{"formula": "CuGaSTe", "sg": "R3m", "case": "(11-20) surface, 4.0 Å film", "xc": "PBEsol", "average nearest-neighbour interatomic distance [Å]": 2.303, "separation of the film's two opposite outermost atomic planes [Å]": 2.398, "shortest interatomic distance [Å]": 2.196}